DFT results

We ran r²SCAN on Sr3Au2Zn9 in Immm and found that its theoretical band gap with spin-orbit coupling is 0.00 eV.

When AuB2Rh5Sc2 in P4/mbm is calculated with r²SCAN, the theoretical band gap with spin-orbit coupling is 0.00 eV.

We ran r²SCAN on AmCmZr2O7 in Imma and found that its theoretical band gap with spin-orbit coupling is 0.60 eV.

When Au3Ca2Pd3 in Pmmm is calculated with r²SCAN, the theoretical band gap with spin-orbit coupling is 0.00 eV.

When Ga3SnY4 in Pmm2 is calculated with r²SCAN, the theoretical band gap with spin-orbit coupling is 0.00 eV.

We ran r²SCAN on Cr4PtRu in F-43m and found that its theoretical band gap with spin-orbit coupling is 0.00 eV.

We ran r²SCAN on Ir5Sc2Sn in Pbam and found that its theoretical band gap with spin-orbit coupling is 0.00 eV.

When Er5Bi3 in Pnma is calculated with r²SCAN+rVV10 (remark: 4f levels left out), the theoretical band gap with spin-orbit coupling is 0.00 eV.

When As2BaPb2 in R-3m is calculated with r²SCAN+rVV10, the theoretical band gap with spin-orbit coupling is 0.14 eV.

When IrLa3Pt2Sn3 in P-62m is calculated with r²SCAN, the theoretical band gap with spin-orbit coupling is 0.00 eV.

We ran r²SCAN on LaHfP2 in R-3m and found that its theoretical band gap with spin-orbit coupling is 0.00 eV.

We ran HSE on Ba3O9SrTe2 in P-3m1 and found that its theoretical band gap with spin-orbit coupling is 0.00 eV.

We ran HSE on Co3IrTe8 in C2/m and found that its theoretical band gap with spin-orbit coupling is 0.00 eV.

We ran HSE on BaSb2Sn2 in R-3m and found that its theoretical band gap with spin-orbit coupling is 0.07 eV.

We ran r²SCAN on Ca2Pd3AuAl4 in P-4m2 and found that its theoretical band gap with spin-orbit coupling is 0.00 eV.

We ran r²SCAN on WRuB in Pnma and found that its theoretical band gap with spin-orbit coupling is 0.00 eV.

When AlGaIr in Pnma is calculated with r²SCAN, the theoretical band gap with spin-orbit coupling is 0.00 eV.

We ran r²SCAN on Al6Au2Zn in Immm and found that its theoretical band gap with spin-orbit coupling is 0.00 eV.

When La3Mn4Sn4 in Immm is calculated with r²SCAN, the theoretical band gap with spin-orbit coupling is 0.00 eV.

When Hf2V3Ni in R-3m is calculated with r²SCAN, the theoretical band gap with spin-orbit coupling is 0.00 eV.

When ordered TaW0.5Mo0.5 in Fm-3m is calculated with r²SCAN, the theoretical band gap with spin-orbit coupling is 0.00 eV.

When Gd5Sn3 in P63/mcm is calculated with r²SCAN, the theoretical band gap with spin-orbit coupling is 0.00 eV.

We ran HSE on Ni7Sn2SiP2 in I4/mmm and found that its theoretical band gap with spin-orbit coupling is 0.00 eV.

When Ba2GaSe5Sn in Cmc21 is calculated with r²SCAN+rVV10, the theoretical band gap with spin-orbit coupling is 0.00 eV.